Calculated properties

compound  space group  case  method  result  experiment
face-centered cubic cobalt  -  double counting: fixed, bands: r2scan, kelvin: 600, wavelength: 5000  r²SCAN+DMFT at 600 K with a fixed double counting  paramagnetic gap from the DMFT optics calculation 0.0 eV; DMFT reflectance at 5000 nm 94 %; DMFT absorption coefficient at 5000 nm 58.0 per μm; DMFT optical spectral weight below 0.5 eV relative to band theory 74 %; share of incident solar energy absorbed by a flat surface in DMFT 22.2 %; daylight transmittance of a 10 nm film of the metal from dynamical mean-field theory 21 %  Co (A1, Fm-3m): band gap = 0 eV (metallic, no gap)
IrCuAl2  Cmme  -  isotropic Eliashberg theory in r²SCAN  Tc obtained from the isotropic Eliashberg equations with the r²SCAN functional 0.0 K  -
(10-17)-oriented NiGeO3 surface  R-3  -  DFT (r2SCAN)  surface energy σ 1.24 J/m²  -
CdGa4Sb4Se  R3m  -  HSE06 with spin-orbit coupling where it matters, over all directions  electron effective mass m* 0.05 m₀  -
(010)-oriented ordered Mg0.5Zn0.5O surface  Pmc21  -  DFT (r2SCAN)  surface energy σ 1.16 J/m²  -
(001)-oriented CaFe2O4-type BaLa2O4 surface  -  -  DFT (r2SCAN)  ionization potential 4.54 eV  -
Zr2TiC3  P-3m1  -  DFT (r2SCAN)  300 K resistivity of 8-nm-wide square nanowires from r2SCAN, corrected for spin-orbit interaction where applicable 49.7 μΩ-cm; electron Drude lifetime τD at T = 300 K from r2SCAN, with spin–orbit correction if any 23.6 fs; Ziman resistivity ρe-ph at T = 77 K (r²SCAN plus SOC correction, if any) 0.87 μΩ-cm; plasma frequency (r2SCAN, with any SOC correction) 3.45 eV; temperature coefficient of the phonon-limited resistivity at 300 K (r2SCAN, with any spin-orbit correction) 0.508 % per K; r2SCAN electrical resistivity anisotropy ratio (max/min, including any SOC correction) 1.11  -
BaSn2O5  Pbam  temperature: 300, mass of: O, mass: 32.3  Boltzmann equation in the hybrid HSE06, with O's mass set to 32.3  κC/(κP + κC) at T = 300 K (phonon BTE, HSE06, mass substitution on one element) 6.97 %; four-phonon scattering fraction for heat-carrying phonons at 300 K (BTE, HSE06, one element's mass changed) 3.7 %; phonon mean free path at 50% cumulative lattice thermal conductivity at 300 K (BTE, HSE06, one element's mass changed) 55.4 nm; HSE06 phonon BTE thermal conductivity in the a direction at 300 K with a modified mass for one atomic species 4.52 W/(m·K); κph,b (300 K, HSE06 BTE, modified mass for one atomic species) 6.75 W/(m·K); c-axis κL at 300 K (HSE06, phonon BTE, one element's mass modified) 6.48 W/(m·K)  -